Calculated properties

- Ag₃AuY₂ in P4mm: r2SCAN density of states within about 0.4 eV of the Fermi level 0.342 states/eV per atom
- CrV₇ in I4/mmm: PBEsol density of states within about 0.4 eV of the Fermi level 1.494 states/eV per atom
- BiCu₄Mg in F-43m: PBEsol (remark: doubtful) density of states within about 0.4 eV of the Fermi level 0.336 states/eV per atom
- Ni₈Rh₄W₃Nb in I4/mmm: r2SCAN density of states within about 0.4 eV of the Fermi level 0.949 states/eV per atom, energy of mixing from WRhNi2 and NbRhNi2 in the P4/mmm structure 2.982 meV/atom
- molybdenum mononitride in P31c, As-on-Mo substitution (As(Mo)) (site 1 of 2), on 1 of 24 sublattice sites: HSE06 density of states within about 0.4 eV of the Fermi level 0.290 states/eV per atom
- Ta₉As₂Te₁₆ in P1, intermediate pair configuration: HISS density of states within about 0.4 eV of the Fermi level 0.261 states/eV per atom
- Co₈WNbTa₂ in P3m1: r2SCAN density of states within about 0.4 eV of the Fermi level 1.138 states/eV per atom, spin polarisation near the Fermi level -22.50 %, largest spin moment on one atom 1.803 μB
- Lu₄Se₃S in Pm-3m: HSE06 density of states within about 0.4 eV of the Fermi level 0.362 states/eV per atom, energy of mixing from LuS and LuSe in the Fm-3m structure 20.25 meV/atom